{"compound": "AuThN", "space_group": "P4/nmm", "system": "(001) surface", "method": "r2SCAN", "γ_surf [J m-2]": 0.64}
{"compound": "VTaO5 (110) surface", "space_group": "P2/c", "method": "r2SCAN+U+rVV10", "γ_surf [J m-2]": 0.99}